Calculated properties

GGA-PBEsol run on In2AlSb2As (space group Imm2) (remark: doubtful: the gap is so narrow that the bands may be crossed or inverted) finished: calculated electronic band gap = 0.02 eV
GGA-PBE run on In2AlP2As (space group P3m1), under +1.5% of biaxial strain in the (0001) plane (on the ordered crystal's own axes) finished: calculated largest energy gap near the Fermi level = 0.680 eV, calculated E_LUMO − E_HOMO = 0.680 eV
GGA-PBE run on epsilon-Ag3Sn (100) surface, 4.9-Å-thick slab finished: surface energy σ = 0.59 J/m²
GGA-PBE run on tetragonal Cd4HgS5 (100) surface (space group I-4m2), 6.3-Å-thick slab finished: surface energy σ = 0.34 J/m²